cubic BAs, +3.38% shear strain between [001] and [110] | TPSS | strain-induced change in total energy 7.185 meV atom⁻¹ | shear component of the stress tensor 4.897 GPa